First-principles data

GaSn2Zr5 (I4/mcm, #140); DFT (r2SCAN); formation energy from the elements: -0.65 eV per atom